Computed values

Compound, Symmetry, System, Theory, Result
potassium silver fluoride (KAgF5), C2/m, -, DFT-PBEsol, electronic DOS in a window of about ±0.2 eV centered on the Fermi energy 0.075 states/eV per atom; G_VRH 12.33 GPa; Hill-averaged Young's modulus 30.15 GPa; isotropic Poisson ratio (VRH) 0.222; isotropic aggregate V_P 3.048 km s⁻¹; polycrystalline transverse sound velocity 1.821 km s⁻¹
CoNi2Al2, -, "(10-11) film, about 9 Å thick (on the ordered crystal's own axes), with Cu for the outermost Al", HSE12s, electronic DOS in a window of about ±0.2 eV centered on the Fermi energy 0.249 states/eV per atom; DOS spin polarization near E_F 5.93 %; largest local spin magnetic moment μ_spin 1.943 μ_B